Calculated properties

* Ba$_{2}$Sr$_{3}$Au$_{2}$O$_{8}$ [Fmm2, orthorhombic]: PBEsol+D3(BJ) (remark: doubtful: it includes the strain energy of another functional's geometry) energy of mixing from Ba5Au2O8 and Sr5Au2O8 in the I4/mmm structure -0.240 meV/atom